{"compound": "Ba3Cu2PuO9", "space_group": "C2/m, monoclinic", "method": "r2SCAN meta-GGA", "enthalpy of formation [eV per atom]": -2.26}
{"compound": "AgPdTe4", "space_group": "P2/m, monoclinic", "method": "r2SCAN+rVV10", "enthalpy of formation [eV per atom]": -0.17}
{"compound": "ScCu4Al", "space_group": "F-43m, cubic", "method": "r2SCAN meta-GGA", "enthalpy of formation [eV per atom]": -0.31}
{"compound": "Sc3Zr3RuBi2", "space_group": "P-62m", "method": "r2SCAN meta-GGA", "enthalpy of formation [eV per atom]": -0.50}
{"compound": "Li2EuGeSe4", "space_group": "I-42m, tetragonal", "method": "r2SCAN meta-GGA", "enthalpy of formation [eV per atom]": -1.28}
{"compound": "LaYBi2", "space_group": "R-3m", "method": "r2SCAN+rVV10", "enthalpy of formation [eV per atom]": -1.22}
{"compound": "Zr3Pd2Al4", "space_group": "C2/m, monoclinic", "method": "r2SCAN meta-GGA", "enthalpy of formation [eV per atom]": -0.68}
{"compound": "EuMgRh", "space_group": "P-62m, hexagonal", "method": "r2SCAN meta-GGA", "enthalpy of formation [eV per atom]": -0.44}